Compound & Space group & Case & Functional & Remark & Result \\
\hline
ordered Rb$_{0.5}$Na$_{0.5}$PbSb$_{0.25}$As$_{0.75}$ & Cm & biaxially strained by -1% in the (001) plane & DFT-PBEsol & doubtful: the gap is so narrow that the bands may be inverted & hole effective mass m$_h$* harmonically averaged over directions 0.385 m_0 \\
BaSrCl4 & P4/mmm & +2.4% biaxial strain in the (110) plane & DFT-PBEsol & - & hole effective mass m$_h$* harmonically averaged over directions 1.053 m_0; energy difference ΔE with respect to the unstrained lattice 7.167 meV/atom; average in-plane stress (tensile positive) 1.610 GPa \\
IrPTe & P21/c & - & DFT-r2SCAN & - & hole effective mass m$_h$* harmonically averaged over directions 0.344 m_0; G$_H$ 97.89 GPa; isotropic Young's modulus in the Voigt–Reuss–Hill (VRH) scheme 242.5 GPa; Poisson's ratio (Hill) 0.239; longitudinal wave velocity of the polycrystalline aggregate 5.329 km s⁻¹ \\
cubic Hf$_3$N$_4$ & I-43d & uniaxial [111] strain of -2.4% & MGGAC & - & hole effective mass m$_h$* harmonically averaged over directions 0.546 m_0 \\
Cd$_2$CrAl$_3$O$_8$ & R-3m & using the Zn$_2$CrAl$_3$O$_8$ cell parameters & DFT-PBEsol & doubtful & hole effective mass m$_h$* harmonically averaged over directions 6.239 m_0 \\
dry ice (CO$_2$) & - & pressurized to 2 GPa & HSE06+D3 & doubtful & hole effective mass m$_h$* harmonically averaged over directions 3.813 m_0 \\
C$_2$H$_8$ZnN$_2$O$_4$Te$_2$ & P2$_1$/c & pressurized to 8 GPa & DFT-HSE06 & doubtful & hole effective mass m$_h$* harmonically averaged over directions 0.785 m_0 \\
ordered Sn$_{0.5}$Si$_{0.5}$O$_2$ & R3m & - & OFR2 & - & hole effective mass m$_h$* harmonically averaged over directions 3.032 m_0 \\
CsBrF$_2$ & P6$_3$/mmc & - & BLYP & - & hole effective mass m$_h$* harmonically averaged over directions 4.149 m_0; G$_H$ 2.39 GPa; isotropic Young's modulus in the Voigt–Reuss–Hill (VRH) scheme 6.78 GPa; stiffness matrix element C11 17.66 GPa; stiffness matrix element C12 9.76 GPa \\
C$_2$H$_8$N$_6$NiS$_2$ & P2$_1$/c & - & rVV10 & doubtful & hole effective mass m$_h$* harmonically averaged over directions 4.892 m_0 \\
C$_5$H$_9$F$_4$Hg$_2$NO$_2$ & P1 & - & rVV10 & doubtful: two programs disagree under rVV10 & hole effective mass m$_h$* harmonically averaged over directions 7.833 m_0 \\
ordered In$_{0.5}$Ga$_{0.5}$TaO$_4$ & Cm & - & DFT-r2SCAN & - & hole effective mass m$_h$* harmonically averaged over directions 2.888 m_0 \\
ordered GeSe$_{0.75}$Te$_{0.25}$ & Pm & uniaxial [010] strain of +1.6% & rSCAN & - & hole effective mass m$_h$* harmonically averaged over directions 0.359 m_0 \\
PbH3BrClF & Pnma & at 1 GPa & r2SCAN+D3(BJ) & - & hole effective mass m$_h$* harmonically averaged over directions 2.369 m_0 \\
RbIBr$_2$ & R-3m & uniaxial [0001] strain of -1.2% & MS1 & doubtful & hole effective mass m$_h$* harmonically averaged over directions 2.348 m_0 \\
C9H9ClN2O2 & P-1 & +2.4% biaxial strain in the (001) plane & r2SCAN+D3(BJ)-ATM & - & hole effective mass m$_h$* harmonically averaged over directions 2.748 m_0; energy difference ΔE with respect to the unstrained lattice 0.507 meV/atom; average in-plane stress (tensile positive) 0.312 GPa \\